Simulation summary

| formula | symmetry | system | theory | N(E) within ~0.4 eV of E$_F$ [states/eV per atom] |
|---|---|---|---|---|
| Sc3O | P63/mcm | - | LDA | 1.123 |
| Ag$_2$Cu$_{21}$Ir | P2/m | - | HISS | 0.224 |
| CSi$_6$V$_{10}$ | P$\bar{3}$1m | vanadium-site W (W$_\text{V}$) (site 3 of 3), 1 in 20 | r2SCAN+SOC | 0.657 |
| B$_4$Ir$_4$Y | P4$_2$/n | - | r2SCAN | 0.286 |
| Y2AgGa9 | P4/mmm | neutral Ga vacancy (site 3 of 4), 24-atom cell | r2SCAN | 0.303 |
| Ag$_4$AlZn$_2$ | Cmmm | Al-site Sn (Sn$_\text{Al}$), 1 in 4 | r2SCAN | 0.261 |
| Sr3Rh2Cu | R-3c | - | MS-B86bl | 0.617 |
| BaSrGa2Al2 | P4mm | neutral H interstitial, 24-atom cell | r2SCAN+SOC | 0.281 |
| La2Ru2Al | Immm | neutral Ru vacancy, 35-atom cell | OFR2 | 0.726 |
| CHf$_2$S | R3m | - | OFR2 | 0.152 |
| MgNi4P2 | P42/mnm | neutral Ni vacancy, 28-atom cell | r2SCAN | 0.530 |
| Pt3Cu4 | R3 | - | r2SCAN+rVV10 | 0.648 |
| Si4CGe3 | P-4m2 | - | r2SCAN+SOC | 0.060 |
| SrPd4Si2 | P42/mnm | - | r2SCAN+rVV10 | 0.443 |
| CuHfRh$_2$ | P4/mmm | neutral interstitial O atom (O$_\text{i}$), 32-atom cell | PBEsol | 0.741 |
| Cu$_2$Ga$_2$HfNi$_2$Ti | P$\bar{4}$m2 | neutral Ga-on-Ti antisite defect (Ga$_\text{Ti}$), 32-atom cell | r2SCAN+SOC | 0.436 |
| Mg4Pd5Bi4 | R3m | neutral Mg interstitial, 52-atom cell | OFR2 | 0.341 |
| permingeatite (Cu$_3$SbSe$_4$) | - | Sb-site Ca (Ca$_\text{Sb}$), 1 in 4 | r2SCAN | 0.510 |
| SrCa8Pd6 | R-3 | neutral Sr interstitial, 30-atom cell | HSE06 | 0.372 |
| Cu$_9$LaSr$_2$ | C2/m | neutral La-on-Sr antisite defect (La$_\text{Sr}$), 36-atom cell | PBEsol | 0.546 |
| SnTi$_3$ | Pm$\bar{3}$n | Sn-site In (In$_\text{Sn}$), 1 in 8 | PBEsol | 1.487 |
| GaPtV | I4mm | neutral Pt-on-Ga antisite defect (Pt$_\text{Ga}$), 27-atom cell | BEEF-vdW | 0.650 |
| As$_3$Sc$_8$SeTe$_3$ | R$\bar{3}$m | neutral interstitial Te (Te$_\text{i}$), 30-atom cell | PBEsol | 0.481 |
| As$_3$Y$_5$ | P$\bar{3}$1m | As-site Si (Si$_\text{As}$), 1 in 18 | HSE06 | 0.573 |